DFT results

Within PBEsol+D3(BJ), a neutral Ba vacancy in BaZnO2 (Cmcm) (32-atom cell) (remark: doubtful) is found to have a total spin magnetic moment of the cell of 0.450 Bohr magnetons and a largest atomic spin magnetic moment of 0.076 Bohr magnetons.
A zirconium atom occupying an aluminum lattice site (Zr_{Al}) in tetragonal Pt₃Al (P4/mbm) (substitution level 1/8) was studied in MACE-MPA-0 (machine-learned potential), where its substitution energy equals -1.22 eV.